First-principles data

* V_As near the interface of Al<sub>2</sub>O<sub>3</sub> with cation-terminated In<sub>0.5</sub>Ga<sub>0.5</sub>As(001), in In<sub>0.5</sub>Ga<sub>0.5</sub>As, 4.8 Å from Al<sub>2</sub>O<sub>3</sub>/In<sub>0.5</sub>Ga<sub>0.5</sub>As interface 2, lower cation-terminated In<sub>0.5</sub>Ga<sub>0.5</sub>As(001) face, site coordinated by 2 Ga and 2 In: TASK (remark: one site in one model; one charge is only metastable; includes a wider rearrangement of the stack; the same calculation in HSE06 missed its lab check) ε(-1/-2) − E<sub>VBM</sub>, In<sub>0.5</sub>Ga<sub>0.5</sub>As 1.29 eV